Simulation summary

bare β-Ga2O3(010), surface Ga atom (bonded to 3 O, and to S of the adsorbate; 0.1 Å below the adsorbate-free surface's top heavy atom) beside intact adsorbed EtSH, coverage 0.73 per nm²
functional: HSE06 ΔSCF on r²SCAN+rVV10 geometries
remark: its lab check passed, but had no case like this; the surface is metastable, as it has a lower form; at best metastable, as a reacted form is lower
EB(Ga 2p3/2) − EB(substrate Ga 2p3/2): -0.19 eV

a-GaZnO (Ga:Zn = 2:1), O atom (bonded to 2 Ga and 1 Zn; 3.60 Å from the defect) at an O vacancy (charge +2; the missing O was bonded to 2 Ga and 1 Zn; nearest metals Zn at 2.2 Å, Ga at 2.9 Å, Ga at 3.4 Å, Ga at 3.4 Å and Zn at 3.4 Å)
functional: r²SCAN
remark: such values missed their lab check; a learned potential made the glass; includes a lasting rearrangement of the glass
C_Q (e²qQ/h) of ¹⁷O: -4.79 MHz
EFG asymmetry parameter η: 0.86